DFT results

| Formula | Space group | Case | Method | Remark | Surface energy γ [J/m²] | measured |
|---|---|---|---|---|---|---|
| Ti<sub>12</sub>Fe<sub>12</sub>N<sub>5</sub> | F-43m | (100) face | r2SCAN | - | 2.67 | - |
| Ti4MoNi3 | Cmcm | (100) surface | PBEsol | - | 2.23 | - |
| ordered Hf<sub>0.5</sub>Ti<sub>0.5</sub>Mn<sub>2</sub> | R3m | (10-11) face | r2SCAN | - | 2.07 | - |
| aluminum oxide | P2/m | (112) face | r2SCAN | - | 0.75 | Al2O3 (phase not stated): mean surface energy = 0.905 J/m² (face) |
| YFe5P3 | Pnma | (102) surface | r2SCAN | - | 1.60 | - |
| vanadium monoxide | P6<sub>3</sub>/mmc | (10-11) face | r2SCAN | - | 1.87 | - |
| Au<sub>3</sub>AsSe<sub>4</sub> | I-42m | (114) face | r²SCAN+D4 | perhaps lowered by a distortion | 0.14 | - |
| L12 Mn3Ge | Pm-3m | (221) surface | r2SCAN | - | 1.49 | - |